Calculated properties

At the PET-OMat-S (machine-learned potential) level, Cu2CdGeS2Te2 (No. 1) shows a transverse speed of sound in a polycrystal of 1.974 km/s and an elastic Debye temperature of 226.2 K.